Within HSE06 on r2SCAN geometries, an O atom (bonded to 2 In and 1 Ga; 2.87 Å from the defect) at an O vacancy holding one H (charge +1; as H on metal; the missing O was bonded to 1 In, 1 Ga and 1 Zn; nearest metals Ga at 2.0 Å, In at 2.1 Å, Zn at 2.7 Å, In at 3.1 Å and Ga at 3.4 Å) in amorphous InGaZnO$_{4}$ quenched at 270 K/ps (remark: such values missed their lab check; a learned potential made the glass) is found to have a NQCC C_Q for ¹⁷O of 5.50 MHz.